First-principles data

## tetragonal lead titanate, neutral antisite titanium on the lead sublattice (TiPb), 30-atom supercell, elemental reference states
PBE results
remark: doubtful: it includes the strain energy of another functional's geometry
E_form: -1.63 eV

## orthorhombic NiPt₂Fe (space group Pmmm, orthorhombic)
PET-OMat-S (machine-learned potential) results
min. optical phonon freq. at Γ (imag. as negative): 90.26 1/cm

## FePtPd2Ni4 (space group P4mm), neutral Fe-on-Ni antisite (next to 4 Ni, 4 Pd and 4 Pt), 32-atom cell, from the pure elements
SevenNet-l3i5 (machine-learned potential) results
E_form: -0.43 eV

## ferroelectric lithium tantalate, (112̄0) surface, 7.8 Å thick
PBE results
electron affinity χ: 3.93 eV

## orthorhombic RuC₂ (space group Pmmn, orthorhombic)
r²SCAN results
lattice parameter a: 2.539 Å
b lattice parameter: 4.268 Å
cell parameter along the c axis: 5.328 Å
theoretical density: 7.195 g/cm³
⟨d_NN⟩: 1.690 Å
minimum atomic pair distance r_min: 1.440 Å

## SrCu2O3 (space group Cmmm), (100) surface, 7.8 Å film
PBEsol results
electron affinity χ: 4.24 eV

## tetragonal CdMgTe₂ (space group I4̄2d, tetragonal), (110) surface, 6.9 Å thick
PBEsol results
electron affinity χ: 3.60 eV

## ZrAlN2 (space group P-3m1), C substituting for N, 5.56% C
PBE results
lattice parameter a: 3.032 Å
cell parameter along the c axis: 5.381 Å
average nearest-neighbor distance at the 6-coordinate dopant site: 2.207 Å
per-atom volume change ΔV/V_0: 0.847 %